- Sr15MgSn16O48 in I-42m: HSE volume 13.1 Å^3/atom